First-principles data

When (CH3)3CNH2 adsorbed on Ru(0001) precovered with 1.9 (EtCp) per nm² (1.59 nm² cell) is calculated with rev-vdW-DF2 (remark: this method missed its lab check on clean surfaces; the clean surface's cell may differ in width), the adsorption energy penalty vs. the clean surface (positive = weaker binding) is 0.35 eV.

When Al(CH₃)₂* on Al–Ni-terminated NiAl(110) with 2.4 preadsorbed Cp groups per nm² (lateral cell area: 1.64 nm²) is calculated with RPBE//rev-vdW-DF2 (remark: the same calculation in rev-vdW-DF2 missed its lab check on clean surfaces; the search may have missed a lower arrangement of the layer; the clean surface's cell may differ in width), the adsorption energy penalty vs. the clean surface (positive = weaker binding) is 0.55 eV.

When TiF4 adsorbed on Si-terminated C54-TiSi2(111) precovered with 17.6 Ti per nm² (1.36 nm² cell) is calculated with rev-vdW-DF2 (remark: this method missed its lab check on clean surfaces; the program warned about an electronic state; it binds differently on the clean surface), the adsorption energy penalty vs. the clean surface (positive = weaker binding) is -4.36 eV.

We ran RPBE//rev-vdW-DF2 on NH₃ on Rh(111) in the presence of preadsorbed acac (1.9 ligands/nm²) (1.57 nm² cell, acac: acetylacetonate) (remark: the same calculation in rev-vdW-DF2 missed its lab check on clean surfaces; the clean surface's cell may differ in width) and found that its adsorption energy penalty vs. the clean surface (positive = weaker binding) is 0.04 eV.